DFT results

compound & space group & theory & magnetic moment per atom [μ_B/atom] \\
\hline
GdVB4 & Cmmm & r²SCAN & 1.15 \\
ZnSn$_{2}$Cl$_{6}$ & #13 & r2SCAN+rVV10 & 0.00 \\